First-principles data

Sc₄TiN₄ in I4/m by r2SCAN+SOC => near-Fermi-level density of states (DOS, window half-width ≈ 0.4 eV) 0.427 states/eV per atom
In₄Ga₃AlSe₈ in P4̄2m, mercury at the indium position, 1 of 8 replaced by r2SCAN => near-Fermi-level density of states (DOS, window half-width ≈ 0.4 eV) 0.187 states/eV per atom
PtAgCu6 in P4/mmm, neutral Cu vacancy (next to 4 Ag and 8 Cu), 32-atom cell by rev-vdW-DF2 => near-Fermi-level density of states (DOS, window half-width ≈ 0.4 eV) 0.306 states/eV per atom
La2IrO5 in I-4, S substituting for O (next to 1 Ir), 1 in 20 by r2SCAN => near-Fermi-level density of states (DOS, window half-width ≈ 0.4 eV) 0.191 states/eV per atom, total spin magnetic moment of the cell 0.000 Bohr magnetons, maximum atom-resolved spin moment 1.264 Bohr magnetons
LaRu₂GeN in Cmcm, neutral ruthenium vacancy, supercell of 30 atoms by r2SCAN => near-Fermi-level density of states (DOS, window half-width ≈ 0.4 eV) 0.527 states/eV per atom
VSnS3Se in Ima2, Cl substituting for Se, 25% Cl by LDA => near-Fermi-level density of states (DOS, window half-width ≈ 0.4 eV) 0.585 states/eV per atom, spin polarization near the Fermi level 41.90 %, total spin magnetic moment of the cell 3.789 Bohr magnetons, maximum atom-resolved spin moment 1.012 Bohr magnetons
HfW₃Mo₄N₈ in Pm, carbon at the nitrogen position (site 5 of 8), C doping level: 6.25% by r2SCAN (remark: doubtful: the cells may differ in a second way, such as a distortion that only some of them made, so their differences needn't come from the stated change) => near-Fermi-level density of states (DOS, window half-width ≈ 0.4 eV) 0.349 states/eV per atom
LaPtGa2Al4 in P4/mmm by r2SCAN => near-Fermi-level density of states (DOS, window half-width ≈ 0.4 eV) 0.202 states/eV per atom
Au₄In₃Sb in Pmm2, silver at the gold position (next to 2 Au, 3 In and 4 Sb), 1 of 16 replaced by PBEsol => near-Fermi-level density of states (DOS, window half-width ≈ 0.4 eV) 0.336 states/eV per atom
Ni₂AuSn₄ in R3̄m, lithium at the gold position, 1 of 4 replaced by r2SCAN => near-Fermi-level density of states (DOS, window half-width ≈ 0.4 eV) 0.353 states/eV per atom
CaPtPdAl₂ in P4/nmm, neutral platinum-on-aluminum antisite defect (4-fold site), supercell of 30 atoms by PBEsol => near-Fermi-level density of states (DOS, window half-width ≈ 0.4 eV) 0.460 states/eV per atom
Mg₃Y₃Zn₂Al in P31m, neutral aluminum-on-magnesium antisite defect, supercell of 27 atoms by rev-vdW-DF2 => near-Fermi-level density of states (DOS, window half-width ≈ 0.4 eV) 0.659 states/eV per atom